We ran ωB97M-V//ωB97X-D3(BJ) on the gas-phase ion-pair formation e⁻ + EtNH2 → CH2NH2⁺ + CH3⁻ + e⁻ (parent molecule: ethylamine) (remark: not checked against measurements) and found that its thermochemical threshold energy at 0 K is 9.65 eV. We ran HSE06 hybrid DFT on an O vacancy with 2 N in place of 2 O beside it near the interface of amorphous Al₂O₃ on amorphous InGaZn₄O₇ (0.1 Å into the amorphous Al2O3 from interface 1) (remark: one site in one model; the defect moves or rebonds away from this site) and found that its net spin moment (charge state +4) is 0.00 μB. We ran ωB97M-V//r²SCAN+rVV10 on the etch step *ZnF2 + *O + HF(g) + H2O(g) → *ZnF2-F + *O-H + H2O(g) (HF splitting its H-F bond over ZnF2 and O, with H2O as the proton's relay) on fluorinated wurtzite ZnO(0001), with 5.6 bridging F per nm² (1.08 nm² cell) (remark: not checked against measurements; a higher saddle may lie on the way; the barrier may be largely the molecule's release from another site; the polar slab has an unscreened field) and found that its activation barrier (from the adsorbed state) is 1.33 eV and its transition-state energy (relative to the separated reactants) is -0.65 eV. We ran HSE06-D3(BJ)//r²SCAN+rVV10 on the reaction O-H* + HfCp2Me2 → O-Hf(C5H5)Me2* + CpH (HfCp2Me2 = bis(cyclopentadienyl)dimethylhafnium) at a full inhibitor layer of aniline (bound by aniline + OH* → C6H6N* + H2O; 4.2 per nm²) on amorphous HfO₂ with 6.7 OH per 100 Å² of surface (1.19 nm² cell) (remark: not checked against measurements; from a constrained structure, not a true saddle; one patch of a glass that a learned potential made) and found that its transition-state energy (relative to the separated reactants) is 5.51 eV, its activation barrier (from the adsorbed state) is 6.22 eV and its shift of the transition-state energy by the inhibitor (inhibited less uninhibited surface, each at its best site) is 5.64 eV.